Computed values

Calculations on Ga on Si's site next to interstitial C in diamond cubic Si (space group Fd-3m) (charge 0, spin 1/2, about C2v symmetry, nucleus: Si with 4 Si at 2.36 to 2.37 Å, 4.95 Å from the atom with the most spin, mean of 4 alike) with r2SCAN on HSE06 geometries (remark: the isotropic part lacks core polarization) yield a ²⁹Si Fermi contact term of -5.93 MHz and a b(²⁹Si) (A∥ = a + 2b) of -0.24 MHz. With HSE06, we obtain for a Sn_Si center in β-silicon nitride (charge -1, spin 1/2, about Cs symmetry, nucleus: Si with 4 N at 1.68 to 1.76 Å, 3.07 Å from the atom with the most spin, mean of 2 alike) (remark: this charge is never the stable one; the isotropic part lacks core polarization) a ²⁹Si Fermi contact term of 7.33 MHz and a b(²⁹Si) (A∥ = a + 2b) of -0.47 MHz. With DD-PBE0 on HSE06 geometries, we obtain for a vacancy of Si next to interstitial F in 4H-SiC (space group P63mc) (4H polytype, charge -2, spin 1/2, on the quasi-cubic site of Si, about Cs symmetry, nucleus: Si with 4 C at 1.83 to 1.90 Å, 1.83 Å from the atom with the most spin) (remark: the isotropic part lacks core polarization) a ²⁹Si Fermi contact term of 29.0 MHz and a b(²⁹Si) (A∥ = a + 2b) of 0.98 MHz. Calculations on a C_i center in alpha-quartz silica (space group P3221, No. 154) (charge -1, spin 1/2, about C1 symmetry, nucleus: Si with 5 O at 1.64 to 1.84 Å, 3.01 Å from the atom with the most spin) with HSE06 (remark: the isotropic part lacks core polarization) yield a ²⁹Si Fermi contact term of -34.3 MHz and a b(²⁹Si) (A∥ = a + 2b) of -3.23 MHz.